Calculated properties

IGZO (InGaZnO4) (R3m), +1.2% biaxial strain in the (0001) plane / PET-OMat-S (machine-learned potential) / frequency of the lowest Γ-point optical mode (negative values denote imaginary frequencies) 86.94 cm^-1
Ag3Mg (P63/mmc) / PBEsol / frequency of the lowest Γ-point optical mode (negative values denote imaginary frequencies) 64.38 cm^-1
HfO2 (P42/nmc), +3% shear strain between [100] and [001] / PBE / frequency of the lowest Γ-point optical mode (negative values denote imaginary frequencies) 49.08 cm^-1
PbZnSSe (R3m) / PBEsol / frequency of the lowest Γ-point optical mode (negative values denote imaginary frequencies) 26.30 cm^-1
Ga2Se3 (R-3m) / LDA / frequency of the lowest Γ-point optical mode (negative values denote imaginary frequencies) -89.79 cm^-1
cubic barium zirconate (Pm-3m), at 3 GPa / LDA / frequency of the lowest Γ-point optical mode (negative values denote imaginary frequencies) 108.3 cm^-1 / ε∞ (isotropic average) 4.926 / directionally averaged long-wavelength refractive index 2.219 / optical anisotropy Δn (ne − no) 0.000 [observed: BaZrO3 (Pm-3m) at ambient pressure: electronic permittivity = 4]
AlGaIn2S6 (Cm) / SevenNet-0 (machine-learned potential) / frequency of the lowest Γ-point optical mode (negative values denote imaginary frequencies) -50.68 cm^-1
BiO3Ru (R3m) / MACE-MPA-0 (machine-learned potential) / frequency of the lowest Γ-point optical mode (negative values denote imaginary frequencies) 80.49 cm^-1
D022 zirconium trialuminide / PET-MAD-S 1.6 (machine-learned potential) / frequency of the lowest Γ-point optical mode (negative values denote imaginary frequencies) 120.2 cm^-1
TiSiC2 (P-4m2) / PET-OMat-S (machine-learned potential) / frequency of the lowest Γ-point optical mode (negative values denote imaginary frequencies) 242.2 cm^-1
rutile magnesium fluoride (P42/mnm), -0.5% biaxial strain in the (001) plane / PBEsol / frequency of the lowest Γ-point optical mode (negative values denote imaginary frequencies) 79.93 cm^-1 / ε∞ (isotropic average) 2.001 / directionally averaged long-wavelength refractive index 1.415 / optical anisotropy Δn (ne − no) 0.011 [observed: unstrained MgF2 (P42/mnm): refractive index = 1.39 (at 633 nm), size of the birefringence = 0.012 (single crystal, at 589.3 nm); unstrained MgF2 (rutile, P42/mnm): electronic permittivity = 1.91]
Mg3PbS4 (Pm-3m), on the lattice of Mg3CdS4 / PBE / frequency of the lowest Γ-point optical mode (negative values denote imaginary frequencies) 67.71 cm^-1